DFT results

r²SCAN gives the (11-20) surface plane of CaNiSi₂ in P6₃/mmc (film thickness 3.8 Å) a density of states within about 0.2 eV of the Fermi level of 0.710 states/eV per atom.

PBEsol gives the (10-10) surface plane of Hf₆PtSe₂ in P-62m (film thickness 12.8 Å) a work function of 3.8 eV.